Calculated properties

## Zn2STe (P3m1)
Stillinger-Weber (force field) results
remark: without LO-TO splitting
highest phonon wavenumber at q = 0 (without LO–TO splitting): 439 cm⁻¹

## NaAgGa2Te4 (I-4), under biaxial strain of -2.25% in the (001) plane
r²SCAN results
remark: without LO-TO splitting
highest phonon wavenumber at q = 0 (without LO–TO splitting): 206 cm⁻¹

## CdInAlSe3Te (P1)
r²SCAN results
remark: without LO-TO splitting
highest phonon wavenumber at q = 0 (without LO–TO splitting): 356 cm⁻¹

## YNi4Ga (Cmmm)
PET-OMat-S (machine-learned potential) results
remark: without LO-TO splitting
highest phonon wavenumber at q = 0 (without LO–TO splitting): 312 cm⁻¹